Computed values

GaNbO₄ (gallium niobate) (P2₁/c) (on the lattice of AlNbO4) was studied in DFT-PBEsol, where its harmonic average of the effective mass of holes over crystal directions equals 1.808 mₑ.
TaWS₂Se₂ (P3m1) was studied in rSCAN, where its density of states N(E) averaged over approximately EF ± 0.2 eV equals 0.407 states/eV per atom.
ZnCdSSe (Pm) (-2% uniaxial strain along [010]) was studied in DFT-r2SCAN, where its atomic volume equals 23.8 A^3/atom.
Within mBJ, ordered In₀.₇₅Al₀.₂₅N (Pm) (+1% uniaxial strain along [100]) is found to have an effective mass of electrons of 0.17 mₑ.